Calculated properties

TiN (Fm-3m, cubic), ordered alloy with B substituting for 1 of 8 N atoms, neutral Ti8N7B cell of symmetry Fm-3m, in tension along [100], other stresses relaxed
functional: RPBE
true stress at 1% tensile strain: 4.29 GPa
true stress at 2.5% tensile strain: 9.84 GPa
true stress at 5% tensile strain: 17.0 GPa
true stress at 7.5% tensile strain: 21.9 GPa
true stress at 10% tensile strain: 24.7 GPa
true stress at 12.5% tensile strain: 25.8 GPa

Mo (Im-3m, cubic), ordered alloy with Si substituting for 1 of 16 Mo atoms, charge-neutral Mo<sub>15</sub>Si cell with Pm-3m symmetry, uniaxial tensile loading along [100], all other stress components relaxed to zero
functional: DFT-PBEsol
true stress at 1% tensile strain: 3.38 GPa
true stress at 2.5% tensile strain: 8.04 GPa
true stress at 5% tensile strain: 14.8 GPa
true stress at 7.5% tensile strain: 19.9 GPa
true stress at 10% tensile strain: 23.7 GPa
true stress at 12.5% tensile strain: 25.1 GPa